Simulation summary

[PBEsol] Zr3S2Se3Te, neutral Se-on-Zr antisite (Se_Zr) (next to 1 S, 4 Se and 1 Te) in a sheet, 27-atom cell (remark: doubtful): work function = 5.11 eV
[HSE06+D3(BJ)] RhNi3Se8 (P-3m1), sheet, 1 layer: work function = 5.69 eV
[LDA] TiCo (001) surface (Cmcm, #63), 7.9 Å film: work function = 4.37 eV
[HISS] SrNi4Sn2, thin (101)-oriented layer, about 8 Å thick: work function = 3.73 eV
[vdW-DF3-opt2] MgY2Ga2 (100) surface (P4/mbm, #127), 3.7 Å film: work function = 3.38 eV
[TM] Ta2WB2, thin (100)-oriented layer, about 12 Å thick (on the ordered crystal's own axes), with Mo for the outermost Ta: work function = 4.61 eV
[PBEsol] TiCo2Al (100) surface (Imm2, #44), 9.2 Å film (remark: doubtful: a missing or small moment may come from starting with too little spin, or none): work function = 4.46 eV
[HSE06] Au5Ag (100) surface (Cmmm, #65), 12.4 Å film: work function = 4.81 eV
[HSE06] MgPd8 (100) surface (I4/mmm, #139), 8.3 Å film: work function = 4.48 eV
[HSE06] V3W3Cr2, thin (010)-oriented layer, about 8 Å thick ({110} on the underlying tetragonal axes), with Mo for the outermost V: work function = 4.89 eV
[HSE06] Ti4MnIr, thin (110)-oriented layer, about 8 Å thick, with Co for the outermost Ir: work function = 4.16 eV
[HSE06] BaPtNiAl5 (100) surface (Imm2, #44), 4.1 Å film: work function = 3.09 eV
[PBEsol] Pd3Ag (111) surface (Pm-3m, #221), 11.3 Å film: work function = 5.22 eV
[HSE06] ScGe2 (100) surface (Cmcm, #63), 5.8 Å film: work function = 4.02 eV
[PBEsol] AuIn8 (100) surface (I4/mmm, #139), 19.6 Å film: work function = 3.92 eV
[r2SCAN] Zr2MoRh (110) surface (Fm-3m, #225), 4.6 Å film: work function = 4.07 eV
[PBEsol] Ti4Ag3 (110) surface (I4/mmm, #139), 10.2 Å film: work function = 3.96 eV
[HSEsol] Sc2InS, thin (11-20)-oriented layer, about 9 Å thick (on the ordered crystal's own axes): work function = 2.86 eV
[HSE12s+SOC] ReO3 (10-10) surface (P6/mmm, #191), 12.3 Å film (remark: doubtful): work function = 7.22 eV; vs lab value: ReO3 (Pm-3m): work function 6.75 eV (film, polycrystalline)
[SCAN+rVV10] TiBi (P4/nmm, #129), atomically thin sheet, 1 layer: work function = 4.51 eV
[r2SCAN] Ta2NbMo5 (100) surface (I4/mmm, #139), 4.5 Å film: work function = 4.50 eV
[PBEsol] SiTe, Al on the Si site (Al_Si) in a sheet, 1 in 18 (remark: doubtful): work function = 4.49 eV
[HSE06] Fe10Si, (100) film, about 10 Å thick: work function = 3.82 eV
[PBEsol] Ca2Ag (P-62m), (10-10) surface, 14.1 Å film: work function = 2.77 eV